When NiPdPb₂O₈ [Imm2] is calculated with PET-MAD-S 1.6 (machine-learned potential) (remark: without LO-TO splitting), the maximum zone-center phonon frequency (no LO-TO splitting) is 727 cm⁻¹. When Y₂CoWO₆ [R3̄] (ferromagnetically ordered) is calculated with r2SCAN-L, the magnetic moment is 0.30 μB/atom. We ran PET-MAD-S 1.6 (machine-learned potential) on Mg5ZnSe3Te3 [P3m1] and found that its bulk modulus B0 is 43 GPa. When Ge₈SiC₇ [P3m1] ((0001)-plane biaxial strain: +0.8%) is calculated with GFN1-xTB (tight binding) (remark: doubtful: it relaxed to a cell whose proportions differ from the given one's by over 8%), the electronic DOS in a window of about ±0.4 eV centered on the Fermi energy is 0.254 states/eV per atom, the strain energy is 1.705 meV atom⁻¹ and the mean in-plane normal stress in the tension-positive convention is 2.476 GPa. We ran LDA+U on Au2Bi2ZrO4Se2 [I4/mmm] (remark: doubtful: the gap is so narrow that the bands may be inverted) and found that its hole eff. mass (directional harmonic avg.) is 0.505 mₑ. We ran LDA on C₈H₇NO₂ [P2₁] (remark: doubtful: it includes the strain energy of another functional's geometry) and found that its formation energy from the elements is -0.30 eV atom⁻¹. When VMoO5 [P4/n] is calculated with PBEsol (remark: doubtful), the formation energy from the elements is -2.18 eV atom⁻¹. We ran PBEsol+D3(BJ) on CuClI [P1̄] and found that its electronic DOS in a window of about ±0.2 eV centered on the Fermi energy is 0.590 states/eV per atom.